First-principles data

Ba3S4Br2 (C2/c) by r²SCAN+rVV10 -> conduction-band density-of-states effective mass 3.0 m_0, conduction-band effective DOS at room temperature 1.3e+20 cm^-3, energy separation between the two lowest conduction bands 0.12 eV, m_h* 2.3 m_0, hole density-of-states effective mass 2.6 m_0, VB effective density of states at room temperature 1e+20 cm^-3
Rb₂NpS₃ (rubidium neptunium sulfide) (C2/m, no. 12) by r²SCAN+rVV10 -> conduction-band density-of-states effective mass 16 m_0, conduction-band effective DOS at room temperature 1.5e+21 cm^-3, energy difference from the first conduction band to the next with the same spin 0.00 eV, m_h* 12 m_0, hole density-of-states effective mass 10 m_0, VB effective density of states at room temperature 8.5e+20 cm^-3
copper(II) hydrogen sulfate (P2₁/c, no. 14) by r2SCAN -> conduction-band density-of-states effective mass 16 m_0, conduction-band effective DOS at room temperature 1.6e+21 cm^-3, energy difference from the first conduction band to the next with the same spin 0.00 eV, energy of the opposite-spin conduction band minimum above the CBM 4.12 eV, m_h* 3.4 m_0, hole density-of-states effective mass 2.4 m_0
Na₃DyCl₆ (sodium dysprosium chloride) (P2₁/c, no. 14) by r²SCAN+rVV10 -> conduction-band density-of-states effective mass 13 m_0, conduction-band effective DOS at room temperature 1.2e+21 cm^-3, energy separation between the two lowest conduction bands 0.00 eV, m_h* 3.7 m_0, hole density-of-states effective mass 4.4 m_0, VB effective density of states at room temperature 2.3e+20 cm^-3
Ag₃SF (P2₁/c, no. 14) by r2SCAN -> conduction-band density-of-states effective mass 0.72 m_0, conduction-band effective DOS at room temperature 1.5e+19 cm^-3, energy separation between the two lowest conduction bands 1.08 eV, m_h* 1.0 m_0, hole density-of-states effective mass 1.3 m_0, VB effective density of states at room temperature 3.6e+19 cm^-3
FrBa₂Cr₂F₁₁ (francium barium chromium fluoride) (I4/mmm, no. 139) by r²SCAN+U -> conduction-band density-of-states effective mass 4.4 m_0, conduction-band effective DOS at room temperature 2.3e+20 cm^-3, energy difference from the first conduction band to the next with the same spin 0.22 eV, hole density-of-states effective mass 33 m_0, VB effective density of states at room temperature 4.7e+21 cm^-3, separation of the two highest valence bands in the VBM spin channel 0.00 eV
Na₅UO₅ (sodium uranium oxide) (C2/m, no. 12) by r²SCAN+U -> conduction-band density-of-states effective mass 0.78 m_0, conduction-band effective DOS at room temperature 1.7e+19 cm^-3, energy difference from the first conduction band to the next with the same spin 0.85 eV, hole density-of-states effective mass 34 m_0, VB effective density of states at room temperature 4.9e+21 cm^-3, separation of the two highest valence bands in the VBM spin channel 1.25 eV
ZnCd₂Se₂S (Cmc2₁, no. 36) by r²SCAN+rVV10 -> conduction-band density-of-states effective mass 0.13 m_0, conduction-band effective DOS at room temperature 1.2e+18 cm^-3, energy separation between the two lowest conduction bands 1.18 eV, m_h* 0.89 m_0, hole density-of-states effective mass 1.1 m_0, VB effective density of states at room temperature 2.8e+19 cm^-3
C₄H₈N₁₀O₆ (P2₁/c, no. 14) by r²SCAN+rVV10 -> conduction-band density-of-states effective mass 13 m_0, conduction-band effective DOS at room temperature 1.2e+21 cm^-3, energy separation between the two lowest conduction bands 0.00 eV, m_h* 5.9 m_0, hole density-of-states effective mass 11 m_0, VB effective density of states at room temperature 9e+20 cm^-3
K₂BeMnCl₆ (potassium beryllium manganese chloride) (R32, no. 155) by r²SCAN+U+rVV10 -> conduction-band density-of-states effective mass 1.0 m_0, conduction-band effective DOS at room temperature 2.6e+19 cm^-3, energy difference from the first conduction band to the next with the same spin 0.56 eV, energy of the opposite-spin conduction band minimum above the CBM 0.42 eV, m_h* 3.7 m_0, hole density-of-states effective mass 5.1 m_0
NbK₂O₂F₃ (Pnma, no. 62) by r2SCAN -> conduction-band density-of-states effective mass 8.0 m_0, conduction-band effective DOS at room temperature 5.6e+20 cm^-3, energy separation between the two lowest conduction bands 0.00 eV, m_h* 12 m_0, hole density-of-states effective mass 15 m_0, VB effective density of states at room temperature 1.5e+21 cm^-3
InCuGeS₄ (I-4, no. 82) by r2SCAN -> conduction-band density-of-states effective mass 0.24 m_0, conduction-band effective DOS at room temperature 3e+18 cm^-3, energy separation between the two lowest conduction bands 1.12 eV, m_h* 1.5 m_0, hole density-of-states effective mass 2.9 m_0, VB effective density of states at room temperature 1.2e+20 cm^-3
YbCa₂SbO₆ (Pc, no. 7) by r2SCAN -> conduction-band density-of-states effective mass 27 m_0, conduction-band effective DOS at room temperature 3.4e+21 cm^-3, energy difference from the first conduction band to the next with the same spin 0.00 eV, energy of the opposite-spin conduction band minimum above the CBM 3.32 eV, m_h* 13 m_0, hole density-of-states effective mass 4.9 m_0
K₃SnSe₃ (potassium tin selenide) (P2₁/c, no. 14) by r²SCAN+rVV10 -> conduction-band density-of-states effective mass 1.9 m_0, conduction-band effective DOS at room temperature 6.3e+19 cm^-3, energy separation between the two lowest conduction bands 0.13 eV, m_h* 1.1 m_0, hole density-of-states effective mass 1.7 m_0, VB effective density of states at room temperature 5.5e+19 cm^-3
K2PbAs2O7 (R32) by r2SCAN -> conduction-band density-of-states effective mass 0.52 m_0, conduction-band effective DOS at room temperature 9.3e+18 cm^-3, energy separation between the two lowest conduction bands 1.44 eV, m_h* 2.1 m_0, hole density-of-states effective mass 3.1 m_0, VB effective density of states at room temperature 1.4e+20 cm^-3
BiLaCaSrO₆ (Pc, no. 7) by r2SCAN -> conduction-band density-of-states effective mass 0.95 m_0, conduction-band effective DOS at room temperature 2.3e+19 cm^-3, energy separation between the two lowest conduction bands 0.03 eV, m_h* 5.7 m_0, hole density-of-states effective mass 7.6 m_0, VB effective density of states at room temperature 5.3e+20 cm^-3
RbSrMnCl₅ (rubidium strontium manganese chloride) (C2/c, no. 15) by r²SCAN+U+rVV10 -> conduction-band density-of-states effective mass 0.29 m_0, conduction-band effective DOS at room temperature 3.9e+18 cm^-3, energy difference from the first conduction band to the next with the same spin 1.41 eV, energy of the opposite-spin conduction band minimum above the CBM 0.26 eV, m_h* 3.3 m_0, hole density-of-states effective mass 1.9 m_0
Mg₃NiCl₈ (magnesium nickel chloride) (R-3m, no. 166) by r²SCAN+U+rVV10 -> conduction-band density-of-states effective mass 5.3 m_0, conduction-band effective DOS at room temperature 3e+20 cm^-3, energy difference from the first conduction band to the next with the same spin 0.04 eV, m_h* 2.3 m_0, hole density-of-states effective mass 3.2 m_0, VB effective density of states at room temperature 1.4e+20 cm^-3
Ca₂CdAs₂ (calcium cadmium arsenide) (Cmc2₁, no. 36) by r²SCAN+rVV10 -> conduction-band density-of-states effective mass 0.18 m_0, conduction-band effective DOS at room temperature 2e+18 cm^-3, energy separation between the two lowest conduction bands 0.28 eV, m_h* 0.51 m_0, hole density-of-states effective mass 0.58 m_0, VB effective density of states at room temperature 1.1e+19 cm^-3
EuNpO₃ (europium neptunium oxide) (Pnma, no. 62) by r2SCAN -> conduction-band density-of-states effective mass 1.1 m_0, conduction-band effective DOS at room temperature 2.7e+19 cm^-3, energy difference from the first conduction band to the next with the same spin 0.05 eV, energy of the opposite-spin conduction band minimum above the CBM 0.77 eV, hole density-of-states effective mass 32 m_0, VB effective density of states at room temperature 4.6e+21 cm^-3
Cs₂TiF₅ (cesium titanium fluoride) (Pmmm, no. 47) by r²SCAN+U -> conduction-band density-of-states effective mass 18 m_0, conduction-band effective DOS at room temperature 2e+21 cm^-3, energy difference from the first conduction band to the next with the same spin 0.14 eV, hole density-of-states effective mass 29 m_0, VB effective density of states at room temperature 4e+21 cm^-3
PbMnInBr₅ (lead manganese indium bromide) (C2/c, no. 15) by r²SCAN+U+rVV10 -> conduction-band density-of-states effective mass 1.6 m_0, conduction-band effective DOS at room temperature 5.1e+19 cm^-3, energy difference from the first conduction band to the next with the same spin 0.16 eV, m_h* 7.3 m_0, hole density-of-states effective mass 8.1 m_0, VB effective density of states at room temperature 5.8e+20 cm^-3
RbKGa₃ intermetallic (I4/mmm, no. 139) by r2SCAN -> conduction-band density-of-states effective mass 0.79 m_0, conduction-band effective DOS at room temperature 1.8e+19 cm^-3, energy separation between the two lowest conduction bands 0.65 eV, m_h* 0.96 m_0, hole density-of-states effective mass 3.3 m_0, VB effective density of states at room temperature 1.5e+20 cm^-3
Sr4N2BrCl (P2/m) by r2SCAN -> conduction-band density-of-states effective mass 0.91 m_0, conduction-band effective DOS at room temperature 2.2e+19 cm^-3, energy separation between the two lowest conduction bands 0.03 eV, m_h* 15 m_0, hole density-of-states effective mass 22 m_0, VB effective density of states at room temperature 2.6e+21 cm^-3
SrAg₂O₂ (strontium silver oxide) (I4₁/amd, no. 141) by r2SCAN -> conduction-band density-of-states effective mass 1.3 m_0, conduction-band effective DOS at room temperature 3.6e+19 cm^-3, energy separation between the two lowest conduction bands 0.56 eV, m_h* 1.5 m_0, hole density-of-states effective mass 2.4 m_0, VB effective density of states at room temperature 9.3e+19 cm^-3
dithallium tritelluride (Cc, no. 9) by r²SCAN+rVV10 -> conduction-band density-of-states effective mass 0.98 m_0, conduction-band effective DOS at room temperature 2.4e+19 cm^-3, energy separation between the two lowest conduction bands 0.47 eV, m_h* 0.41 m_0, hole density-of-states effective mass 0.72 m_0, VB effective density of states at room temperature 1.5e+19 cm^-3
KTlZnCl₆ (potassium thallium zinc chloride) (P312, no. 149) by r²SCAN+rVV10 -> conduction-band density-of-states effective mass 0.94 m_0, conduction-band effective DOS at room temperature 2.3e+19 cm^-3, energy separation between the two lowest conduction bands 2.67 eV, m_h* 5.1 m_0, hole density-of-states effective mass 17 m_0, VB effective density of states at room temperature 1.8e+21 cm^-3
Na5AuSb2 (R-3m) by r²SCAN+rVV10 -> conduction-band density-of-states effective mass 1.6 m_0, conduction-band effective DOS at room temperature 4.9e+19 cm^-3, energy separation between the two lowest conduction bands 1.55 eV, m_h* 0.71 m_0, hole density-of-states effective mass 2.1 m_0, VB effective density of states at room temperature 7.5e+19 cm^-3
Mg₂Rb₂HF₅ (P4/mmm, no. 123) by r2SCAN -> conduction-band density-of-states effective mass 0.99 m_0, conduction-band effective DOS at room temperature 2.5e+19 cm^-3, energy separation between the two lowest conduction bands 1.42 eV, m_h* 2.5 m_0, hole density-of-states effective mass 2.5 m_0, VB effective density of states at room temperature 1e+20 cm^-3
C13H16N4O5 (Cc) by r²SCAN+rVV10 -> conduction-band density-of-states effective mass 18 m_0, conduction-band effective DOS at room temperature 1.9e+21 cm^-3, energy separation between the two lowest conduction bands 0.00 eV, m_h* 12 m_0, hole density-of-states effective mass 8.9 m_0, VB effective density of states at room temperature 6.7e+20 cm^-3
C₁₀H₁₀Cl₂Cr₂N₂O₆ (P2₁/c, no. 14) by r²SCAN+rVV10 -> conduction-band density-of-states effective mass 4.7 m_0, conduction-band effective DOS at room temperature 2.6e+20 cm^-3, energy separation between the two lowest conduction bands 0.00 eV, m_h* 14 m_0, hole density-of-states effective mass 13 m_0, VB effective density of states at room temperature 1.2e+21 cm^-3
Mg2ZnN2 (I4/mmm) by r2SCAN -> conduction-band density-of-states effective mass 1.1 m_0, conduction-band effective DOS at room temperature 3.1e+19 cm^-3, energy separation between the two lowest conduction bands 3.84 eV, m_h* 0.96 m_0, hole density-of-states effective mass 5.3 m_0, VB effective density of states at room temperature 3.1e+20 cm^-3